Calculated properties

compound	symmetry	method	maximum site-projected spin moment [μB]
MgNiTi2O6 (magnesium nickel titanium oxide)	No. 146	HSE	1.704